Simulation summary

IrMoO5 in No. 38
functional: mBEEF
remark: doubtful: the average over energy may be far from the value at the Fermi level itself, and can even change the other way
electronic DOS in a window of about ±0.4 eV centered on the Fermi energy: 0.311 states/eV per atom